Computed values

r²SCAN+rVV10 predicts that the (001) surface of SnN2Se2 [C2/m] (ending in N over N, from the bulk band edges) has an ionization energy of 6.30 eV.
r2SCAN predicts that tau7-Fe2Al3Si3(001) (outermost layer a half layer of Si, subsurface Si and, on the other side, outermost layer a half layer of Si, subsurface 2 Al) has a mean surface energy of 1.84 J/m² and a mean tensile surface stress averaged over directions of 2.0 N/m.